Computed values

According to PET-MAD-S 1.6 (machine-learned potential), Nb2W2CN2 in C2 (C2 order) has a bulk modulus of 294 GPa.
According to LAK, the molybdenum boride Mo2B in P-31m (cell parameters taken from Mo2C) has a theoretical E_g of 0.00 eV. In the lab, unstrained Mo2B (I4/mcm) shows a band gap of 0 eV (a metal, no gap).
According to PET-MAD-S 1.6 (machine-learned potential), Hg3MgS2Se2 in Cmm2 has a lowest zone-centre optic mode frequency (negative when imaginary) of 17.41 cm⁻¹.
At the PET-OMat-S (machine-learned potential) level, the palladium platinum germanide Pd3Pt3Ge8 in P2/m (0% unlike-species pairs, P2/m ordering) shows a heat of formation of -0.34 eV per atom.
According to r2SCAN, Rh2Cu7 intermetallic in Fmmm has a lowest zone-centre optic mode frequency (negative when imaginary) of 123.8 cm⁻¹.
At the PBEsol+DMFT level, A15 V3Au in Pm-3n shows a largest screened d-shell local moment in the paramagnetic phase of 0.543 μ_B, a largest instantaneous d-electron local moment of 1.996 μ_B and a quasiparticle mass enhancement factor m*/m_b of 1.531.
According to r2SCAN, TiHf2TaSi4 in Pmmm (+1.5% uniaxial strain along [100]) has a first-shell Hf bond distance (max.) of 3.031 angstrom and a mean strain normal to the load axis of -0.429 %.
According to r2SCAN, the hafnium vanadium tungsten oxide HfV2WO10 in P4 (at 10 GPa) (remark: doubtful: two programs disagree under PBEsol) has a shortest W–neighbor distance in the first coordination shell of 1.753 angstrom.